Calculated properties

When triclinic AlZn8Mg3Te12 (P1, triclinic) is calculated with HSEsol, the net spin moment is 0.00 Bohr magnetons per atom. We ran r²SCAN on the (110) surface of MgZnO2 (Pmc21) and found that its specific surface energy is 1.30 J/m2. We ran r²SCAN on RbCu2VSe2S2 (Ama2) and found that its compression modulus is 26 GPa. We ran r²SCAN on cubic Al4CuCo3 (Im-3m, cubic) (remark: the magnetic order is undecided) and found that its net spin moment is 0.25 Bohr magnetons per atom. When cubic Ga16As15N (I-43m, cubic) is calculated with r²SCAN, the heat of formation is -0.42 eV atom⁻¹. We ran r²SCAN on a (103)-oriented tetragonal Ni2YSi2 surface (I4/mmm, tetragonal) (slab: large) and found that its r²SCAN adsorption energy of H is -0.51 eV, its r²SCAN adsorption energy of N is -1.23 eV and its r²SCAN adsorption energy difference ΔE_H* − ΔE_N* is 0.73 eV. When a (01-15)-oriented rhombohedral ordered AgMg0.5Cd0.5I3 surface (R3, rhombohedral) is calculated with r²SCAN, the specific surface energy is 0.09 J/m2. When monoclinic Ru4Tl3O14 (C2, monoclinic) is calculated with r²SCAN (remark: the magnetic order is undecided), the net spin moment is 0.00 Bohr magnetons per atom.